First-principles data

compound  space group  method  V/N [A^3/atom]
AsBrHf2O2  P21  GGA-PBE  16.7